First-principles data

formula & space group & case & theory & phonon thermal conductivity along c at 300 K from Boltzmann transport calculations with the HSE06 hybrid functional [W/m·K] \\
\hline
ZnBe$_7$O$_8$ & P$\bar{4}$m2 & temperature: 300 & HSE06 & 20.36 \\
CsPaO$_3$ & R$\bar{3}$ & temperature: 300 & HSE06 & 0.86 \\
MgS & F$\bar{4}$3m & temperature: 300 & HSE06 & 42.28 \\
Y$_2$CF$_2$ & P$\bar{3}$m1 & temperature: 300 & HSE06 & 4.08 \\
GaSbO4 & Cmmm & temperature: 300 & HSE06 & 44.88 \\
WSeS & P$\bar{6}$m2 & temperature: 300 & HSE06+D3 & 3.96 \\
CaAlTiN$_3$ & Cc & temperature: 300 & HSE06 & 18.10 \\
CaGa$_2$O$_4$ & Pnma & temperature: 300 & HSE06 & 6.25 \\